r2SCAN with spin–orbit coupling run on tetragonal V₂MoPd in P4/mmm, no. 123 finished: magnetocrystalline anisotropy K = -0.18 MJ/m³, E_MCA = -0.032 meV per magnetic atom
r2SCAN+U run on orthorhombic CrRuO₄ in Cmmm, no. 65 finished: stiffness matrix element C66 = 18.0 GPa
r²SCAN run on Sr3Pt2Ga3 in Cmcm finished: EFG Vzz (Pt) = 14.7 ×10²¹ V/m², ηQ(Pt) = 1
r²SCAN run on double perovskite Ba₂YIrO₆ finished: spin wave stiffness parameter Dsw = 399 meV Å², A_exch = 2.2 pJ/m
r²SCAN run on monoclinic Nb₂Mn₃Ir in C2, no. 5 finished: product of resistivity and electron mean free path along the least favourable axis = 26.2 ×10⁻¹⁶ Ω m²
r²SCAN run on tetragonal Ta₄W in I4/m, no. 87 finished: real part of the dielectric function at 633 nm = 0.10
r²SCAN run on Ta2PdPt in Cmmm finished: ηQ(Ta) = 0.34, ηQ(Pd) = 0.09
r²SCAN run on cubic LaPt₄Au in F4̄3m, no. 216 finished: EFG Vzz (Pt) = -18.4 ×10²¹ V/m², ηQ(Pt) = 0.00, EFG Vzz (Au) = 0.00 ×10²¹ V/m²
r²SCAN run on Ni7Ge4 in Imm2 finished: first (lowest) plasmon energy = 19.38 eV
r2SCAN with spin–orbit coupling run on tetragonal TiVFeRu in P4mm, no. 99 finished: orbital moment μL of Ti for spins parallel to the c axis = -0.011 μ_B, orbital moment μL of Fe for spins parallel to the c axis = 0.033 μ_B, orbital moment μL of Ru for spins parallel to the c axis = 0.011 μ_B, μ_orb of Ti (spins ∥ a) = -0.013 μ_B
HSE06 with spin–orbit coupling run on triclinic ZnV₂O₂F₈ in P1̄, no. 2, holes (remark: The holes are so heavy that they may hop rather than move in bands, which the calculation assumes) finished: Seebeck coefficient S at T = 300 K and doping concentration 1e+18 cm⁻³ = 815 μV K⁻¹, Seebeck coefficient S at T = 300 K and doping concentration 1e+19 cm⁻³ = 617 μV K⁻¹, Seebeck coefficient S at T = 300 K and doping concentration 1e+20 cm⁻³ = 418 μV K⁻¹, Seebeck coefficient S at T = 300 K and doping concentration 1e+21 cm⁻³ = 222 μV K⁻¹
r2SCAN with spin–orbit coupling run on trigonal Ca₂Ga₂Se₂S₃ in P3̄m1, no. 164 finished: intrinsic carrier concentration ni at T = 600 K = 1.2e+14 cm^-3
r²SCAN run on tetragonal SrCaCu₂F₈ in I4̄, no. 82 finished: 1D u_rms(Sr) at 298 K = 0.095 Å, 1D u_rms(Ca) at 298 K = 0.095 Å, 1D u_rms(Cu) at 298 K = 0.110 Å, 1D u_rms(F) at 298 K = 0.134 Å
r2SCAN+rVV10 run on tetragonal Tl₄HgF₄ in I4/m, no. 87 finished: EFG Vzz (Hg) = 2.09 ×10²¹ V/m², ηQ(Hg) = 0.00, abs(CQ) for Hg = 19.5 MHz, highest zero-field quadrupole resonance frequency of the Hg nuclei = 9.76 MHz
r2SCAN with HSE06 band edges run on tetragonal Y₂O₂Te in I4/mmm, no. 139, fluorine dopant on an oxygen site (F_{O}), at the defect's most favorable μ limit (remark: further charges may be stable) finished: defect formation energy at mid-gap = -0.76 eV
r2SCAN with HSE06 band edges run on monoclinic Nb₂O₂(Se₂O₅)(SeO₃)₂ in Pc, no. 7, hafnium dopant on a niobium site (Hf_{Nb}), on the 2a site, fractional coordinates 0.35, 0.49, 0.89 finished: trap level Et − Ev (0/-) = 0.82 eV, trap depth Ec − Et (0/-) = 2.90 eV
r2SCAN+rVV10 and r2SCAN run on MgCdTe2 in Pm finished: polaronic hole mass = 0.64 mₑ
r2SCAN with spin–orbit coupling run on tetragonal Mn₃Ni₁₂Ge in P4/mmm, no. 123 finished: magnetocrystalline anisotropy K = 0.033 MJ/m³, E_MCA = 0.0036 meV per magnetic atom
r2SCAN shifted to the HSE06 gap run on Cu3Sn(PO4)4 in Pm finished: 589 nm absorption coefficient due to k-conserving transitions = 14 per μm
r2SCAN+rVV10 run on monoclinic K₄AuHI₂ in P2/m, no. 10 finished: EFG Vzz (Au) = -4.21 ×10²¹ V/m², ηQ(Au) = 0.70, abs(CQ) for Au = 55.7 MHz, highest zero-field quadrupole resonance frequency of the Au nuclei = 30.0 MHz, ηQ(H) = 0.20
r²SCAN run on tetragonal BaIr₂GaB in I4mm, no. 107, 193Ir Mössbauer spectrum finished: quadrupole splitting (QS) at the Ir site = 6.33 mm/s, EFG Vzz (Ir) = 40.4 ×10²¹ V/m², ηQ(Ir) = 0.31
r²SCAN run on hexagonal Sc₃IrIn₃Sn₂ in P6̄2m, no. 189 finished: EFG Vzz (Ir) = 4.52 ×10²¹ V/m², ηQ(Ir) = 0.00
HSE run on rhombohedral Li₆FeO₆ in R3̄, no. 148 finished: calculated VBM–CBM gap = 0.31 eV
r²SCAN run on amorphous Co60Y22Fe18 (remark: a learned potential made the glass; the density missed its lab check) finished: mean coordination by solid-angle shells = 12.165, mean bond length by solid-angle shells = 2.761 Å
r2SCAN with HSE06 band edges run on Zr3Si2 on CdZnTe2(001) (remark: this method failed its lab check) finished: n-type SBH = 0.84 eV, p-type SBH = 0.64 eV
r2SCAN with spin–orbit coupling run on Nb2Mn3Si in P63/mmc finished: orbital moment μL of Mn for spins parallel to the c axis = 0.009 μ_B, μ_orb of Mn (spins ∥ a) = 0.008 μ_B
r²SCAN run on rhombohedral BaIr₆Ga₁₂ in R3̄m, no. 166, 193Ir Mössbauer spectrum finished: quadrupole splitting (QS) at the Ir site = -1.61 mm/s, EFG Vzz (Ir) = -9.40 ×10²¹ V/m², ηQ(Ir) = 0.84
r²SCAN run on monoclinic CaIrO₄ in P2₁, no. 4 finished: g(EF) = 0.089 per eV per atom
r²SCAN run on rhombohedral LiPb(CO₃)₂ in R3̄, no. 148 finished: electron density-of-states effective mass = 2.8 mₑ, 300 K effective density of conduction-band states NC = 1.2e+20 cm^-3, effective mass of a hole (m*h) = 5.7 mₑ, hole DOS effective mass = 19 mₑ, effective density of states at the valence band edge at 300 K = 2.1e+21 cm^-3, spacing between the uppermost valence band and the next one of like spin = 0.52 eV
r2SCAN+rVV10 run on triclinic CsNpCl₆ in P1̄, no. 2 finished: net magnetic moment μ = 0.25 μB per atom
r2SCAN with HSE06 band edges run on triclinic NdMoO₄Br in P1̄, no. 2, niobium dopant on a molybdenum site (Nb_{Mo}), Wyckoff position 2i (0.27, 0.59, 0.63), at the chemical potential limit that most favours the defect (remark: further charges may be stable) finished: defect formation energy of the 0 charge state for EF at the valence band edge = 1.96 eV, defect formation energy of the -1 charge state for EF at the valence band edge = 3.02 eV
r²SCAN run on monoclinic NbO₂ in P2₁/c, no. 14 finished: product of resistivity and electron mean free path along the least favourable axis = 182 ×10⁻¹⁶ Ω m²